Calculated properties

DFT-HSE06 predicts that Al2SiS (space group I-42d, no. 122) (-1% uniaxial strain parallel to [100]) has a calculated bandgap energy of 1.7 eV.
HSE06+D3(BJ) predicts that V2PtS4Se2 (space group C2/m, no. 12) has a calculated bandgap energy of 0.0 eV.
r²SCAN+D3(BJ)-ATM predicts that Mg3Ga2O6 (space group R3m, no. 160) (same cell size and shape as Mg3In2O6) has a calculated bandgap energy of 2.2 eV.
DFT-PBEsol predicts that Cd3Sc3Sb3SeS2 (space group Cm, no. 8) has a calculated bandgap energy of 0.4 eV.